- MgZrRh intermetallic (P4/nmm): HSE12s DOS within ~0.2 eV of E$_{F}$ 0.394 states/eV per atom
- V$_{3}$Cu$_{2}$ intermetallic (I4/mmm), (001)-oriented surface, 13.7 Å film: BLYP DOS within ~0.2 eV of E$_{F}$ 0.949 states/eV per atom
- CaMgIn intermetallic (P4/nmm), (100)-oriented surface, 17.8 Å film: r2SCAN+SOC (remark: doubtful) DOS within ~0.2 eV of E$_{F}$ 0.505 states/eV per atom
- magnesium copper sulfide (MgCuS$_{2}$) (P3m1), (11$\bar{2}$0)-oriented surface, 5.7 Å film: DFT-PBEsol DOS within ~0.2 eV of E$_{F}$ 0.846 states/eV per atom